Simulation summary

Task: estimate the SCAN result for monoclinic NbTaHfSi6 in P2.
Answer: calculated band gap 0.00 eV

Q: What does HSE06@PBE give for tetragonal bismuth oxyselenide (Bi2O2Se) in I4/mmm?
A: The calculated band gap is 1.22 eV.

Q: What does mBJ give for monoclinic AlGa5As6 in Cm (+1% (001) biaxial strain)?
A: The calculated band gap is 1.45 eV.

Q: What does PBE+D3(BJ) give for WMoTe4 in P21/m (+1.2% uniaxial strain along [100])?
A: The calculated band gap is 0.00 eV.